Calculated properties

* grain-boundary Ar in bcc Mo, S3 (111)[11̄0] symmetric tilt boundary, one impurity atom per 0.69 nm²: RPBE (remark: only its sign in r2SCAN was checked against measurements) Rice-Wang embrittlement energy per solute atom, signed negative for embrittlers and positive for cohesion enhancers, solute not redistributed after cleavage -5.15 eV